Simulation summary

With PBEsol, we obtain for monoclinic LaNi$_{2}$In$_{2}$ (space group C2/m, monoclinic) a bulk modulus K of 87 GPa.

Calculations on tetragonal RuCd$_{3}$In$_{8}$Sn$_{4}$As$_{16}$ (space group I-4m2, tetragonal) with r²SCAN+rVV10 yield a bulk modulus K of 59 GPa.

Calculations on rhombohedral Li$_{4}$Fe$_{3}$GaO$_{8}$ (space group R-3m, rhombohedral) with r²SCAN+U+rVV10 yield a bulk modulus K of 137 GPa.

Calculations on monoclinic lanthanum zinc pentaborate (space group P2$_{1}$/c, monoclinic) with r2SCAN yield a bulk modulus K of 160 GPa.